DFT results

Ga2TeSe (space group P3m1), P3m1 order with 0% unlike pairs; rev-vdW-DF2; average volume per atom: 27.8 Å^3/atom
Mn$_2$CuAl$_2$Ga (space group #139); PBEsol; average volume per atom: 12.8 Å^3/atom
CrRh3 (space group Pm-3m), +3.6% uniaxial strain along [111]; PBEsol; average volume per atom: 13.4 Å^3/atom
InGa$_2$Se$_4$ (space group #111), -1.2% equibiaxial strain in (100); PET-OMat-S (machine-learned potential); average volume per atom: 29.2 Å^3/atom
Sc$_3$O (space group #182), +1.5% equibiaxial strain in (0001); PBEsol; average volume per atom: 17.6 Å^3/atom
V$_3$S$_4$Se$_2$ (space group #156); HSE06+D3(BJ); average volume per atom: 17.6 Å^3/atom
TaRuCoCu (space group #47); PBEsol; average volume per atom: 12.9 Å^3/atom
Ca$_2$Y$_2$O$_4$IBr (space group #99); r²SCAN; average volume per atom: 20.6 Å^3/atom